{"compound": "ordered KIn₀.₅Ga₀.₅Sn₂", "space_group": "Cc, #9", "method": "r2SCAN+rVV10", "G [GPa]": 29, "elastic modulus [GPa]": 69}
{"compound": "ordered Zr₀.₂₅Ti₀.₇₅O₂", "space_group": "P2/c, #13", "method": "HSE", "high-frequency dielectric constant": 5.48, "frequency of the softest optical mode at the Brillouin-zone center [1/cm]": 106, "highest optical phonon frequency for q → 0 including the nonanalytic term [1/cm]": 889}
{"compound": "CrH₂O₄V", "space_group": "Pmn2₁, #31", "system": "(010) facet", "method": "r2SCAN+rVV10", "remark": "may be polar", "γ_surf [J/m2]": 1.2}
{"compound": "YHfONS", "space_group": "P3m1", "system": "(0001) surface", "method": "r²SCAN", "γ_surf [J/m2]": 1.2}